Within ωB97X-D3(BJ), the transition state of the gas-phase ligand exchange ReF6 + AlCl3 → ReClF5 + AlCl2F (doublet path, step 2 of 2) is found to have a Re-F bond length (bond that breaks during the reaction) of 2.47 angstrom, a MBO of the Re–F bond that breaks in the reaction of 0.19, an Al-Cl bond length (bond that breaks during the reaction) of 2.36 angstrom, a MBO of the Al–Cl bond that breaks in the reaction of 0.53, a rhenium–chlorine distance for the bond that the reaction forms of 2.35 angstrom and a Re-Cl Mayer bond order (bond formed by the reaction) of 0.79.